CrGe2S3 in Immm was studied in GGA-PBEsol, where its longest distance from Ge to its first shell of neighbours equals 2.724 Å.

Within GGA-PBE, Ge2BiSbTeSe4 in Cm (-2.4% biaxial strain in the (100) plane) is found to have a longest distance from Ge to its first shell of neighbours of 2.923 Å and a strain normal to the (100) plane of 1.897 %.

TiGeSi2N4O2 in P1 (+2% uniaxial deformation along [010]) was studied in GGA-PBE, where its longest distance from Ge to its first shell of neighbours equals 1.863 Å and its mean transverse strain equals -0.584 %.

Al2Li2SiGe3O12 in P1 (-1.6% uniaxial deformation along [100]) was studied in GGA-PBE, where its longest distance from Ge to its first shell of neighbours equals 1.790 Å and its mean transverse strain equals 0.491 %.

Co6GeSi5 in Pmm2 (-0.75% uniaxial deformation along [001]) was studied in GGA-PBEsol, where its longest distance from Ge to its first shell of neighbours equals 2.738 Å and its mean transverse strain equals 0.201 %.

SnGeSi4 in Imm2 ((001) plane strained biaxially by +1.5%) was studied in GGA-PBEsol, where its longest distance from Ge to its first shell of neighbours equals 2.436 Å and its strain normal to the (001) plane equals -1.264 %.

Within rev-vdW-DF2, orthorhombic GeS in Pnma ((100) plane strained biaxially by -1.2%) is found to have a longest distance from Ge to its first shell of neighbours of 2.464 Å and a strain normal to the (100) plane of 0.426 %.

GeSiO4 in P2/c ((001) plane strained biaxially by +1%) was studied in GGA-PBE, where its longest distance from Ge to its first shell of neighbours equals 2.002 Å and its strain normal to the (001) plane equals -0.584 %.

orthorhombic MgGeN2 (-1.5% uniaxial deformation along [001]) was studied in GGA-PBEsol, where its longest distance from Ge to its first shell of neighbours equals 1.874 Å and its mean transverse strain equals 0.356 %.

Zn3Pt3Ge2 in Pm ((001) plane strained biaxially by -2.4%) was studied in GGA-PBEsol, where its longest distance from Ge to its first shell of neighbours equals 2.694 Å and its strain normal to the (001) plane equals 4.200 %.

Within GGA-PBEsol, GeSi3O8 in C2/m (+1.6% biaxial strain in the (001) plane) is found to have a longest distance from Ge to its first shell of neighbours of 1.906 Å and a strain normal to the (001) plane of -1.525 %.

Within GGA-PBEsol, Ti4Si3Ge in P2/m (+1.2% biaxial strain in the (001) plane) is found to have a longest distance from Ge to its first shell of neighbours of 2.996 Å and a strain normal to the (001) plane of -1.057 %.

orthorhombic NiGe (+1.6% uniaxial deformation along [100]) was studied in GGA-PBEsol, where its longest distance from Ge to its first shell of neighbours equals 2.487 Å.

Within GGA-PBEsol, NiPtGe2 in Pmc21 (-1% uniaxial deformation along [001]) is found to have a longest distance from Ge to its first shell of neighbours of 2.904 Å and a mean transverse strain of 0.392 %.

GeSi3 in P2/m ((001) plane strained biaxially by +1.6%) was studied in GGA-PBEsol, where its longest distance from Ge to its first shell of neighbours equals 2.450 Å and its strain normal to the (001) plane equals -0.776 %.

Pt2GeSi in Pmma ((001) plane strained biaxially by +1.5%) was studied in GGA-PBE, where its longest distance from Ge to its first shell of neighbours equals 2.645 Å and its strain normal to the (001) plane equals -1.010 %.

Within GGA-PBEsol, VW3Ge2Si6 in Cm (-1% biaxial strain in the (100) plane) is found to have a longest distance from Ge to its first shell of neighbours of 2.676 Å and a strain normal to the (100) plane of 0.423 %.

Within GGA-PBEsol, monoclinic In2Ge2O7 (under 15 GPa) is found to have a longest distance from Ge to its first shell of neighbours of 1.740 Å and a change in volume of -9.925 %.

Within GGA-PBE, GeSi2N4 in Pm ((100) plane strained biaxially by -1.6%) is found to have a longest distance from Ge to its first shell of neighbours of 1.865 Å and a strain normal to the (100) plane of 1.224 %.

PdPt3Ge2Si2 in Pm (+1.6% uniaxial deformation along [001]) was studied in r²SCAN, where its longest distance from Ge to its first shell of neighbours equals 2.947 Å and its mean transverse strain equals -0.538 %.

Within rev-vdW-DF2, Ge4SSe2Te in Pm (+3.6% uniaxial strain along [100]) is found to have a longest distance from Ge to its first shell of neighbours of 2.619 Å and a mean transverse strain of -1.063 %.

Within GGA-PBE, Ge2N2O in Cmc21 ((001) plane strained biaxially by +2%) is found to have a longest distance from Ge to its first shell of neighbours of 1.872 Å and a strain normal to the (001) plane of -0.470 %.

Within r²SCAN, Si4GeSn3 in Cmm2 ((001) plane strained biaxially by -0.8%) is found to have a longest distance from Ge to its first shell of neighbours of 2.629 Å and a strain normal to the (001) plane of 0.635 %.

Within r²SCAN, Zr4GeSb7 in Pm ((001) plane strained biaxially by -0.8%) is found to have a longest distance from Ge to its first shell of neighbours of 3.061 Å and a strain normal to the (001) plane of 0.464 %.

Ge2SSe in P21/m ((001) plane strained biaxially by +2.4%) was studied in rev-vdW-DF2, where its longest distance from Ge to its first shell of neighbours equals 2.608 Å and its strain normal to the (001) plane equals -1.108 %.

Within GGA-PBE, Ni6Pt2GeSi7 in Pm ((001) plane strained biaxially by -1%) is found to have a longest distance from Ge to its first shell of neighbours of 2.818 Å and a strain normal to the (001) plane of 1.044 %.

Within GGA-PBE, Si3CGe2 in Imm2 (-2% uniaxial strain along [010]) is found to have a longest distance from Ge to its first shell of neighbours of 2.399 Å and a mean transverse strain of 0.414 %.

Within GGA-PBE, Ni4SiGe3 in Pm ((001) plane strained biaxially by +2%) is found to have a longest distance from Ge to its first shell of neighbours of 2.903 Å and a strain normal to the (001) plane of -2.180 %.

Within GGA-PBEsol, Si2GeO6 in C222 (-1.6% biaxial strain in the (001) plane) is found to have a longest distance from Ge to its first shell of neighbours of 1.728 Å and a strain normal to the (001) plane of 1.966 %.

Within GGA-PBE, ZnGePAs in I212121 (-2% uniaxial deformation along [010]) is found to have a longest distance from Ge to its first shell of neighbours of 2.453 Å and a mean transverse strain of 0.637 %.

Within GGA-PBE, Sn2GeSi in Pmm2 (-0.5% uniaxial deformation along [001]) is found to have a longest distance from Ge to its first shell of neighbours of 2.675 Å and a mean transverse strain of 0.149 %.

Within GGA-PBE, CoPtGeSi in Pmc21 (-1.5% uniaxial deformation along [100]) is found to have a longest distance from Ge to its first shell of neighbours of 2.845 Å and a mean transverse strain of 0.564 %.